crystal, space group, case, theory, "near-Fermi-level density of states (DOS, window half-width ≈ 0.4 eV) [states/eV per atom]"
IrTe2 (iridium ditelluride), C2/m, "Al_Ir center, under +0.75% of biaxial strain in the (11-20) plane, 12.5% Al", PBE+D3(BJ), 0.521